Computed values

[WC] AgIn2AsSe2 [I-4m2] (remark: doubtful: it includes the strain energy of another functional's geometry): formation enthalpy = -0.30 eV/atom
[r2SCAN+rVV10] two-layer pseudowollastonite (calcium metasilicate) (remark: doubtful: it includes the strain energy of another functional's geometry): formation enthalpy = -3.31 eV/atom [measured: formation enthalpy -377.4 kcal/mol (α (pseudowollastonite), 298 K)]
[MACE-MPA-0 (machine-learned potential)] BaPbCu2Te4 [Imma]: formation enthalpy = -0.56 eV/atom
[LDA] Sr2SnS3 [C2/c]: formation enthalpy = -1.70 eV/atom
[PBEsol] SrMgAl4 [P6/mmm]: formation enthalpy = -0.13 eV/atom
[LDA] Zr2Si [I4/mmm] (remark: doubtful: it includes the strain energy of another functional's geometry): formation enthalpy = -0.77 eV/atom [measured: Zr2Si (CuAl2 type, I4/mcm): formation enthalpy -50 kcal/mol (298 K)]
[BEEF-vdW] Zr3Nb2N5 [C2/m] (remark: doubtful: it includes the strain energy of another functional's geometry): formation enthalpy = -1.39 eV/atom
[PBEsol] Ag6AsPO8 [R3]: formation enthalpy = -0.86 eV/atom
[SCAN+rVV10] CuIrS2 [C2/m] (remark: doubtful: it includes the strain energy of another functional's geometry): formation enthalpy = -0.35 eV/atom
[r2SCAN+D3(BJ)-ATM] SnHgS2 [P-3m1]: formation enthalpy = -0.40 eV/atom
[HSE06] GaAl2AsSb2 [Cm]: formation enthalpy = -0.36 eV/atom
[PBEsol] Hf2AgPdCu2 [I4/mmm]: formation enthalpy = -0.32 eV/atom
[HSE06] Nb4Au [C2/m] (remark: doubtful: it includes the strain energy of another functional's geometry): formation enthalpy = -0.04 eV/atom
[HSE06] Hf3ZrBi2P2 [P3m1] (remark: doubtful: it includes the strain energy of another functional's geometry): formation enthalpy = -1.00 eV/atom
[HSE06] MgSc5N6 [C2/m] (remark: doubtful: it includes the strain energy of another functional's geometry): formation enthalpy = -1.73 eV/atom
[PBEsol] Sc8Sn2SeS5 [Immm]: formation enthalpy = -1.56 eV/atom
[r2SCAN] Sr2Te5Se [Cmm2]: formation enthalpy = -0.93 eV/atom
[HSE06] Cs2GeBr3Cl2I [Cm]: formation enthalpy = -1.29 eV/atom
[HSE06] Ba4Na4SeS3F4 [I4mm]: formation enthalpy = -2.50 eV/atom
[HSE06] SrCaSn [F-43m]: formation enthalpy = -0.66 eV/atom
[PBEsol] YSc2Sb3 [I4/mmm]: formation enthalpy = -1.04 eV/atom
[AM05] Ga3Al2PSb4 [R3m] (remark: doubtful: it includes the strain energy of another functional's geometry): formation enthalpy = -0.13 eV/atom
[HSE06] PbCd3S4 [Cm]: formation enthalpy = -0.65 eV/atom
[AM05] MgZnSnO4 [Imma] (remark: doubtful: it includes the strain energy of another functional's geometry): formation enthalpy = -1.87 eV/atom